{"formula": "intermetallic Hf3Mn3Ru4Ir2", "sg": "P4/mmm", "xc": "PBEsol", "bulk modulus [GPa]": 218}
{"formula": "U2CoC2 (uranium cobalt carbide)", "sg": "I4/mmm", "xc": "LDA", "remark": "without LO-TO splitting", "highest zone-center phonon frequency [cm⁻¹]": 710}
{"formula": "InGa4As3P2", "sg": "R3m", "xc": "PET-OMat-S (machine-learned potential)", "volume [Å³ per atom]": 23.7}
{"formula": "intermetallic Y4PdAu2Zn", "sg": "R-3m", "xc": "vdW-DF-cx", "volume [Å³ per atom]": 21.7}
{"formula": "Sr2Ag2SeTeF2", "sg": "Cm", "xc": "HSE06", "energy relative to the P4mm order [meV/atom]": 2.974}
{"formula": "RhPdAs (rhodium palladium arsenide)", "sg": "P4/nmm", "xc": "LDA", "density of states within about 0.2 eV of the Fermi level [states/eV per atom]": 0.144}
{"formula": "Li2InScSSe3", "sg": "P1", "xc": "PET-OMat-S (machine-learned potential)", "volume [Å³ per atom]": 26.0}
{"formula": "ordered Sr0.5Ca0.5Ti2O5", "sg": "P1", "xc": "WC", "remark": "doubtful", "hole mass (harmonic mean over directions) [m_e]": 4.235}
{"formula": "lead molybdate", "sg": "I4_1/amd", "xc": "HSE06", "formation energy [eV per atom]": -1.81, "experimental value": "PbMoO4 (wulfenite, I41/a): formation enthalpy = -1051.9 kJ/mol (298.15 K)"}
{"formula": "4H-ZnS", "sg": "P63mc", "case": "+1% uniaxial strain along [0001]", "xc": "PBEsol", "energy relative to the unstrained cell [meV/atom]": 0.661, "uniaxial stress, positive in tension [GPa]": 1.216}
{"formula": "GaAlSe3 (gallium aluminum selenide)", "sg": "Cmc2_1", "xc": "r2SCAN+D3(BJ)", "hole mass (harmonic mean over directions) [m_e]": 0.695}
{"formula": "Li2CdPbO4 (lithium cadmium lead oxide)", "sg": "P2/m", "xc": "r2SCAN", "density [g/cm³]": 7.108, "mean distance to the nearest neighbour [Å]": 2.204, "lattice constant a [Å]": 5.395, "lattice constant b [Å]": 3.238, "lattice constant c [Å]": 5.710, "β of the conventional cell [°]": 111.4}
{"formula": "Tl3NaS2 (thallium sodium sulfide)", "sg": "P-4m2", "xc": "r2SCAN", "density [g/cm³]": 6.351, "mean distance to the nearest neighbour [Å]": 3.071, "lattice constant a [Å]": 5.021, "lattice constant c [Å]": 7.264, "mean distance from the Tl site to its first shell of neighbours [Å]": 3.354}
{"formula": "anatase (titanium dioxide)", "xc": "RPA@r2SCAN", "formation energy [eV per atom]": -3.19, "experimental value": "formation enthalpy = -939.7 kJ/mol (anatase, 298 K)"}
{"formula": "Fe6CoPd2Ni3", "sg": "P4mm", "xc": "r2SCAN", "net magnetic moment [μB per atom]": 1.83}
{"formula": "Ti4Mn3Fe", "sg": "P4/mmm", "xc": "LAK", "density of states within about 0.2 eV of the Fermi level [states/eV per atom]": 0.996}
{"formula": "CaPbTe2 (calcium lead telluride)", "sg": "P4/mmm", "xc": "r2SCAN", "density [g/cm³]": 6.152, "mean distance to the nearest neighbour [Å]": 3.235, "lattice constant a [Å]": 4.576, "lattice constant c [Å]": 6.479, "mean distance from the Pb site to its 6 nearest neighbours [Å]": 3.237}
{"formula": "TiTaCo6", "sg": "Fm-3m", "xc": "vdW-DF2", "bulk modulus [GPa]": 198}
{"formula": "B2 cobalt monosilicide", "case": "+1% uniaxial strain along [111], other dimensions held", "xc": "PET-OMat-S (machine-learned potential)", "energy relative to the unstrained cell [meV/atom]": 0.960, "uniaxial stress, positive in tension [GPa]": 2.842}
{"formula": "intermetallic PdIn5", "sg": "P4/mmm", "xc": "r2SCAN", "formation energy [eV per atom]": -0.24}
{"formula": "intermetallic Ru4CoAu4", "sg": "I4/mmm", "xc": "HSE06", "net magnetic moment [μB per atom]": 0.91}
{"formula": "InGa2NAsP", "sg": "Cm", "xc": "PBEsol", "energy relative to the Pm order with 67% unlike pairs [meV/atom]": 5.304}
{"formula": "Zn2InBi2", "sg": "I4/mmm", "xc": "LDA", "density of states within about 0.2 eV of the Fermi level [states/eV per atom]": 0.351}
{"formula": "intermetallic NdCuSn3", "sg": "I4mm", "xc": "PBEsol", "remark": "not the ground state; doubtful: the run may have ended in a false, metastable or unconverged electronic or spin state", "formation energy [eV per atom]": -0.35}
{"formula": "C6H10Cl4N4Pt", "sg": "P-1", "case": "at 2 GPa", "xc": "HSE06+D3", "theoretical band gap [eV]": 3.87}
{"formula": "tantalum phosphide", "sg": "I4_1md", "case": "-2% uniaxial strain along [001]", "xc": "SCAN+rVV10", "volume [Å³ per atom]": 15.3}
{"formula": "intermetallic Cu6Ga", "sg": "R-3m", "case": "on the lattice of Cu6Pb", "xc": "r2SCAN+SOC", "density of states within about 0.2 eV of the Fermi level [states/eV per atom]": 0.325}
{"formula": "W3GaC2", "sg": "P63/mmc", "xc": "PBEsol", "density of states within about 0.4 eV of the Fermi level [states/eV per atom]": 0.586}
{"formula": "Cs2PbCl2At2", "sg": "I4/mmm", "xc": "PET-MAD-S 1.6 (machine-learned potential)", "remark": "without LO-TO splitting", "highest zone-center phonon frequency [cm⁻¹]": 125}
{"formula": "AlSH", "sg": "P1", "xc": "PET-OMat-S (machine-learned potential)", "remark": "doubtful: it includes the strain energy of another functional's geometry", "formation energy [eV per atom]": -0.60}
{"formula": "MgPb3TeS2Se", "sg": "P1", "xc": "PBEsol", "theoretical band gap [eV]": 0.36}
{"formula": "Sn5Ge10C", "sg": "P3m1", "xc": "r2SCAN", "formation energy [eV per atom]": 0.30}